According to HSE06 ΔSCF on r²SCAN+rVV10 geometries, an O atom (bonded to W) of intact adsorbed WOF4 on hydroxyl-terminated α-Al$_{2}$O$_{3}$(0001) at a bridging OH coverage of 15.3 nm⁻² (adsorbate coverage of 0.73 per nm²) (remark: not checked against measurements; less sure, as electrons probably drifted into a level that the hole pulls down) has an O 1s binding energy shift relative to O bonded to W in gas-phase WOF$_{4}$ of -2.94 eV.
According to HSE06 ΔSCF on r²SCAN geometries, an O atom (of a hydroxyl; neighbours Ga at 1.90 Å (which has 4 O), In at 2.32 Å (6 O); H at 0.982 Å; 0.98 Å from the defect) at interstitial H (charge -1; as a hydroxyl; nearest metals Ga at 2.4 Å, Zn at 2.6 Å, In at 2.8 Å, Ga at 3.1 Å and Zn at 3.3 Å) in amorphous InGaZnO4 (remark: a learned potential made the glass; metals trap two of the electrons, and in HSE06 such forms are almost never as stable as charge +1; includes a lasting rearrangement of the glass; without the cell's charged background, about 0.2 eV higher per unit of positive charge) has a ΔE$_{B}$(O 1s) with respect to the pristine-film O average of 1.32 eV.